{"compound": "Mo3ReSi8", "space_group": "P4/mmm", "method": "r²SCAN", "compression modulus [GPa]": 225}